DFT results

PBE gives AgNaO (space group P4/mmm) (at 2.5 GPa) (remark: doubtful) a D(E) averaged from about 0.2 eV below to about 0.2 eV above EF of 0.085 states/eV per atom.
PBEsol gives Al₂MnAg (space group P4/mmm) a magnetic moment per atom of 0.50 μB per atom.
PBEsol predicts that CoNi₂Cu₂ (space group R-3m) (-1.5% biaxial strain in the (0001) plane, other dimensions held) has a D(E) averaged from about 0.2 eV below to about 0.2 eV above EF of 0.934 states/eV per atom, a spin polarization near the Fermi level of -63.38 %, a largest atomic spin magnetic moment of 1.621 μ_B, an energy difference ΔE with respect to the unstrained lattice of 8.161 meV/atom and an average in-plane stress (σxx + σyy)/2 (tensile > 0) of -8.298 GPa.
rev-vdW-DF2 gives TaMo (space group R-3m) a mean atomic volume of 16.7 Å³/atom.
GFN1-xTB (tight binding) predicts that ordered Sn₀.₇₅Ge₀.₂₅ (space group P-4m2) (remark: without LO-TO splitting) has a maximum zone-center phonon frequency (no LO-TO splitting) of 220 1/cm.
LDA predicts that MoCrS2Se2 (space group P3m1) (-1.2% biaxial strain in the (0001) plane) has a calculated bandgap of 0.21 eV.
PBEsol predicts that Hf₂TiO₆ (space group P-3m1) has a calculated bandgap of 1.85 eV.
PBE+U gives Mn7SbO12 (space group Cm) a mean atomic volume of 11.0 Å³/atom.